hexagonal Ti4MgSiC2 (No. 187) by DFT-HSE06 -> minimum optical phonon frequency ω_min at the Γ point (imaginary modes negative) 92.62 cm⁻¹
cubic FeCo2Ga (No. 225), at 1.5 GPa by PBEsol+SOC -> DOS near EF (about ±0.2 eV) 0.316 states/eV per atom, largest local magnetic moment (spin contribution) 2.725 μ_B, max. abs. orbital moment on a single atom 0.051 μ_B
orthorhombic TiMo2Co (No. 44), spins up-up-down-down by OFR2 -> magnetization M 0.0 μ_B/atom
tetragonal Cs2CuAuI6 (No. 139) by PET-OMAD-S (machine-learned potential) -> volume per atom 38 Å³/atom
tetragonal Li2MnSiSe4 (No. 121), +2.25% biaxial strain in the (001) plane by DFT-r2SCAN -> magnetization M 0.6 μ_B/atom
cubic VCo (No. 221), -1.5% uniaxial strain along [111] by PET-OMat-S (machine-learned potential) -> volume per atom 12 Å³/atom
monoclinic RbIBr (No. 8) by DFT-HSE06 (remark: doubtful) -> CBM effective mass 0.40 m0
cubic Nb12As3P (No. 202) by PET-MAD-S 1.6 (machine-learned potential) -> minimum optical phonon frequency ω_min at the Γ point (imaginary modes negative) 120.5 cm⁻¹
tetragonal SiGe (No. 91) by B1WC -> volume per atom 21 Å³/atom
AgCu (P4/mmm) by BEEF-vdW -> calculated energy gap 0.0 eV
trigonal V2SnO6 (No. 162), spins alternating (11-20) planes by DFT-r2SCAN -> largest local magnetic moment (spin contribution) 0.000 μ_B, ΔE with respect to the FM-initialized state 39.52 meV per V atom
hexagonal Fe2AsTe (No. 194) by MACE-MPA-0 (machine-learned potential) -> minimum optical phonon frequency ω_min at the Γ point (imaginary modes negative) 54.58 cm⁻¹